DFT results

GaN(10-10) carrying 2.0 × 10¹⁴ HCl cm⁻² on a termination of one NH2 per top Ga and one H per top N, lateral cell area of 0.99 nm² | r²SCAN+rVV10 | energy of the highest occupied electronic state in the slab's upper half, with the vacuum level at zero -6.14 eV | lowest unoccupied state in the upper half of the slab, referenced to the vacuum level -3.48 eV